Simulation summary

G0W0@r2SCAN, with spin-orbit coupling where it matters, at 300 K predicts that GeSe (Pmn21) (start: r²SCAN, carriers: electrons) has a DOS mass of electrons mde from G0W0 quasiparticle bands of 0.33 mₑ.